Calculated properties

DFT-r2SCAN predicts that Ir2SnSi2 [I4/mmm, No. 139] has an avg. Bader vol. (Ir) of 23.9 Å^3, an avg. Bader vol. (Sn) of 19.4 Å^3 and an avg. Bader vol. (Si) of 7.3 Å^3. DFT-r2SCAN gives Y3SiSe2 [Immm, No. 71] a DOS(E_F) of 0.28 per eV per atom. r²SCAN+rVV10 gives C2H10Cl4CuN2 [P2_1/c, No. 14] an E_hull of 54 meV atom⁻¹, a cohesive energy E_c of 3.59 eV/atom and a crystallographic density D_x of 2.15 g/cm3. DFT-r2SCAN predicts that Ti4Cr9 [R-3m, No. 166] has a Ti 3d contribution to N(E_F) in states per eV per Ti atom of 0.47 and a Cr 3d contribution to N(E_F) in states per eV per Cr atom of 0.56. r²SCAN+U gives Ca2MnRhO6 [C2/m, No. 12] an avg. Bader vol. (Ca) of 11.2 Å^3, an avg. Bader vol. (Mn) of 6.6 Å^3, an avg. Bader vol. (Rh) of 10.6 Å^3 and an avg. Bader vol. (O) of 11.5 Å^3. r²SCAN+U predicts that NaLi2NpO4 [I-4m2, No. 119] has an atomic volume of 11.4 Å³/atom. DFT-r2SCAN gives recoil-free γ-ray resonance absorption by tin-119 in Ti2Mn2Sn [Cmmm, No. 65] a Sn Mössbauer shift δ (w.r.t. CaSnO3 or SnO2) of 1.81 mm/s, a QS(Sn) of -1.61 mm/s, a Sn-site V_zz of 17.1 ×10²¹ V/m² and an EFG asymmetry parameter η at the Sn site of 0.93. DFT-r2SCAN predicts that Mg3Ni7B2 [R-3m, No. 166] has a σ_abs/V for a small spherical nanoparticle in water at λ = 400–700 nm of 21 μm²/μm³ and a σ_abs/V for a small spherical nanoparticle in water at λ = 700–1350 nm of 4.3 μm²/μm³. r²SCAN+rVV10 gives LuO(IO3) [Pca2_1, No. 29] a Lu 5d PDOS per atom integrated over occupied states of 1.2, a lutetium 5d band centre (filled states only, valence band top at zero) of -2.79 eV, a Lu 4f PDOS per atom integrated over occupied states of 14, a lutetium 4f band centre (filled states only, valence band top at zero) of -1.80 eV, an I 5p PDOS per atom integrated over occupied states of 2.2 and an iodine 5p band centre (filled states only, valence band top at zero) of -5.99 eV. DFT-r2SCAN predicts that Mg2TcN3 [P-1, No. 2] has a conduction-band effective mass of 2.50 m_e. DFT-r2SCAN predicts that RhGe13Si17P [Pm, No. 6] has a Rh 4d PDOS per atom integrated over occupied states of 8.3, a centroid of the occupied Rh 4d PDOS (E_F = 0) of -3.37 eV, a Ge 4s PDOS per atom integrated over occupied states of 1.3, a centroid of the occupied Ge 4s PDOS (E_F = 0) of -9.57 eV, a Ge 4p PDOS per atom integrated over occupied states of 2.8 and a centroid of the occupied Ge 4p PDOS (E_F = 0) of -3.97 eV. DFT-r2SCAN gives K2Zr2O5 [Pnna, No. 52] a b-axis electron effective mass of 1.2 m_e, an effective mass of electrons along the crystallographic c axis of 1.8 m_e and an electron effective mass along the a axis of 2.2 m_e.